{"compound": "monoclinic B3 C1 Ti4", "space_group": "Cm, monoclinic", "method": "DFT-r2SCAN", "remark": "doubtful: the cell and its end members may not have kept one structure", "TiB–TiC mixing energy (Cmcm endmembers as reference) [meV/atom]": 79.85}